DFT results

r2SCAN gives Sc6Fe2Ag (space group Immm) a computed band gap of 0.0 eV.

r2SCAN+rVV10 predicts that rhombohedral TiSb3S8 (space group R-3m) has a unscreened plasma energy of free electrons of 2.89 eV, a least unscreened plasma energy over polarisations of 1.07 eV, a lowest plasmon of 1.35 eV, a width of clear window above plasmon of 0.00 eV, a sunlight absorbed by an opaque piece of 66 % and a daylight through a 10 nm film of 66 %.

r2SCAN+U predicts that monoclinic Mn2Ba3Ge4O14 (space group C2) has a nearest neighbours (Ge–O) of 1.71 Å, a nearest neighbours (Mn–O) of 1.88 Å and a nearest neighbours (Ba–O) of 2.61 Å.

r2SCAN gives Ba2Pd4Ga3Si (space group P-4m2) an electrons per atom (filled shells, Ga 4p) of 2.2, a band centre from the Fermi level (filled shells, Ga 4p) of -2.58 eV, an electrons per atom (filled shells, Si 3p) of 2.9 and a band centre from the Fermi level (filled shells, Si 3p) of -2.71 eV.

r2SCAN gives Zr3Co8Ga (space group R3m) a bulk modulus of 162 GPa.

r2SCAN+rVV10 predicts that monoclinic In4Se3S2 (space group C2/m) has a plasma frequency of 3.70 eV, a rms Fermi velocity of 7.70 ×10⁵ m/s, a resistivity times mean free path of 28.5 ×10⁻¹⁶ Ω m², a lowest plasma frequency of 2.41 eV, a highest plasma frequency of 4.74 eV and a resistivity times mean free path along best axis of 18.1 ×10⁻¹⁶ Ω m².

r2SCAN predicts that tetragonal RuNiZr4 (space group I422) has a field gradient Vzz (Zr) of 8.41 ×10²¹ V/m², a field gradient's asymmetry (Zr) of 0.91, a quadrupole coupling size (Zr) of 35.8 MHz, a highest NQR line (Zr) of 9.60 MHz, a field gradient Vzz (Ni) of -1.29 ×10²¹ V/m² and a field gradient's asymmetry (Ni) of 0.00.

r2SCAN predicts that recoil-free γ-ray resonance absorption by iridium-193 in trigonal IrMgLaO6 (space group P312) has an isomer shift against Ir metal (Ir) of 1.65 mm/s.

r2SCAN+U shifted to the HSE06 gap predicts that rhombohedral Co2NiAsO6 (space group R3) has a refractive index at 589 nm (across c) of 2.27 and a refractive index at 589 nm (along c) of 2.20.

r2SCAN+U predicts that CrVO3 (space group P1) has a hole mass (at 16° from a) of 4.5 m_e, a hole mass (at 17° from [1−10]) of 9.6 m_e and a hole mass (at 12° from the normal to the ab plane) of 28 m_e.

r2SCAN gives recoil-free γ-ray resonance absorption by ruthenium-99 in hexagonal In3Pd2RuMg3 (space group P-62m) an isomer shift against Ru metal (Ru) of -0.56 mm/s, a quadrupole coupling (Ru) of 0.05 mm/s, a field gradient Vzz (Ru) of 0.68 ×10²¹ V/m² and a field gradient's asymmetry (Ru) of 0.00.

r2SCAN predicts that CaCuO2 (space group P21/c) has an electron density of states mass of 8.4 m_e, an effective density of conduction states at 300 K of 6.1e+20 per cm³, a distance to the next conduction band of its spin of 0.00 eV, a hole mass of 3.0 m_e, a hole density of states mass of 4.2 m_e and an effective density of valence states at 300 K of 2.1e+20 per cm³.

r2SCAN gives recoil-free γ-ray resonance absorption by gadolinium-155 in hexagonal InIrGd (space group P-62m) an isomer shift against a source in SmPd3 (Gd) of 0.28 mm/s.

r2SCAN+rVV10 predicts that triclinic Ag5BaS4 (space group P-1) has a net moment of 0.1 μB/atom.

r2SCAN+rVV10 gives orthorhombic InSb3 (space group Cmcm) a permittivity at 633 nm (ε1) of -17 and a permittivity at 633 nm (ε2) of 35.

r2SCAN gives recoil-free γ-ray resonance absorption by ruthenium-99 in monoclinic RuTe2O6 (space group P2_1/c) an isomer shift against Ru metal (Ru) of -0.24 mm/s, a quadrupole coupling (Ru) of 1.45 mm/s, a field gradient Vzz (Ru) of 18.8 ×10²¹ V/m² and a field gradient's asymmetry (Ru) of 0.07.

r2SCAN shifted to the HSE06 gap predicts that tetragonal TaZn2LaBa2O8 (space group P4/mmm) has a computed onset above band gap of 2.80 eV, an onset of direct absorption at 10 per μm of 4.71 eV, a direct absorption at 589 nm of 0.00 per μm and an efficiency of an ideal solar cell 0.5 μm thick by direct absorption of 0.0 %.

r2SCAN+rVV10 gives monoclinic ScY2Te4 (space group C2/m) a states at the Fermi level of 0.24 per eV per atom.

r2SCAN predicts that orthorhombic Cu2PdNb (space group Pmmn) has a nearest neighbours (Pd–Cu) of 2.61 Å and a nearest neighbours (Nb–Cu) of 2.66 Å.

r2SCAN gives trigonal InLaTeO6 (space group P312) a field gradient Vzz (La) of -6.83 ×10²¹ V/m², a field gradient's asymmetry (La) of 0.00, a quadrupole coupling size (La) of 34.0 MHz, a highest NQR line (La) of 7.29 MHz, a field gradient Vzz (In) of 6.82 ×10²¹ V/m² and a field gradient's asymmetry (In) of 0.00.

r2SCAN gives tetragonal TaTlRb2O4 (space group I-4) an electrons per atom (filled shells, Ta 5d) of 2.6, a band centre from the valence band top (filled shells, Ta 5d) of -2.89 eV, an electrons per atom (filled shells, O 2p) of 5.0 and a band centre from the valence band top (filled shells, O 2p) of -1.92 eV.

r2SCAN gives monoclinic Sn2Zn2As3N (space group C2) an elastic constant (C46) of 1.2 GPa.

r2SCAN predicts that orthorhombic RhSrO3 (space group Cmcm) has a mean Bader basin volume (Sr) of 14.5 Å³, a mean Bader basin volume (Rh) of 11.2 Å³ and a mean Bader basin volume (O) of 11.6 Å³.

r2SCAN shifted to the HSE06 gap gives rhombohedral IrLi6O6 (space group R-3) a refractive index at long wavelengths of 2.21, an electronic permittivity of 4.89, a refractive index at 589 nm of 2.56, a birefringence at long wavelengths of 0.008, a birefringence at 589 nm of 0.087 and an onset of direct absorption at 1 per μm of 2.32 eV.